crystal; symmetry; case; theory; remark; formation energy [eV]
NbMoS₄; P6̄m2; neutral O at an interstitial site (Oᵢ), (0001) biaxial strain ε = +3%, 24-atom cell, relative to the pure elements; LDA; doubtful: it includes the strain energy of another functional's geometry; -1.20
Pt2Si; I4/mmm; neutral Si-on-Pt antisite, 24-atom cell, Si-rich; PBEsol; -; 1.05
ordered Nb₃Al₀.₅In₀.₅; Pm3̄; neutral Al vacancy (V_Al), pure-element reservoirs, 32-atom supercell; r2SCAN; -; 4.28
WMoSe₂Te₂; P3m1; neutral Mo on the Se site (Mo_Se) (next to 3 Mo), pure-element reservoirs, 24-atom supercell; PET-OMat-S (machine-learned potential); doubtful: it includes the strain energy of another functional's geometry; 4.76
Hf₂TiN₃; I4/mmm; neutral Hf vacancy (V_Hf), pure-element reservoirs, 30-atom supercell; PET-MAD-S 1.6 (machine-learned potential); -; 2.22
ordered Ta₀.₂Nb₀.₈N; P6̄m2; neutral N vacancy (V_N) (site 3 of 3), pure-element reservoirs, 40-atom supercell; PET-OMat-S (machine-learned potential); -; 3.59
InSnPBr; R3m; neutral Sn-on-P antisite, 28-atom cell, from the pure elements; PBEsol; -; 0.56
Zr2Fe; I4/mcm; neutral Fe interstitial, 24-atom cell, Fe-rich; PBEsol; -; 0.73